First-principles data

When Mg<sub>6</sub>S<sub>5</sub>Se (No. 156) (-2% biaxial strain in the (10-10) plane) is calculated with SevenNet-0 (machine-learned potential), the volume is 23 Å³/atom.
We ran DFT-PBEsol on In4P2AsSb (Cm) and found that its volume is 28 Å³/atom.
We ran GFN1-xTB (tight binding) on BrCu<sub>3</sub>I<sub>2</sub> (No. 8) (Imm2 order) and found that its volume is 28 Å³/atom.
We ran DFT (LDA) on Sn2SiC (R3m) (at 4 GPa) and found that its volume is 18 Å³/atom.
We ran DFT-PBE on ordered Si<sub>0.5</sub>Ge<sub>0.5</sub> (No. 187) (-0.8% biaxial strain in the (0001) plane) and found that its volume is 22 Å³/atom.
We ran PET-OMAD-S (machine-learned potential) on the tin hafnium germanide Sn<sub>2</sub>Hf<sub>3</sub>Ge<sub>5</sub> (No. 160) and found that its volume is 28 Å³/atom.
When the palladium cobalt nickel silicide Pd<sub>3</sub>Co<sub>2</sub>NiSi<sub>3</sub> (No. 6) is calculated with vdW-DF-C09, the volume is 13 Å³/atom.
When ordered TiSi<sub>0.5</sub>Ge<sub>0.5</sub> (No. 12) is calculated with RPBE, the volume is 16 Å³/atom.